DFT-PBE gives a (010)-oriented surface of In$_{3}$AlSc$_{2}$N$_{6}$ (C2/m, no. 12) (14.3 Å film) a calculated band gap E$_{g}$ of 0.7 eV.

PET-MAD-S 1.6 (machine-learned potential) gives TaSbNbVO$_{10}$ (Pm, no. 6) (remark: doubtful: the cell and its end members may not have kept one structure) a Ta$_{2}$NbVO$_{10}$–Sb$_{2}$NbVO$_{10}$ mixing energy (Pm endmembers as reference) of 1.766 meV atom⁻¹.